First-principles data

Crystal, System, Theory, Remark, Acid dissociation constant (pKa) at 25 °C
reaction [Cu(C6H5N3)(H2O)5]²⁺ ⇌ [Cu(C6H4N3)(H2O)4]⁺ + H2O + H⁺ in aqueous solution, "ligand, in any protonation state: benzotriazole", PBE0-D3(BJ)/SMD//B3LYP-D4 with 12 explicit outer waters, the same calculation in ωB97M-V/SMD missed its lab check; the method's mean absolute error on like measurements is 2.2 log units, 0.6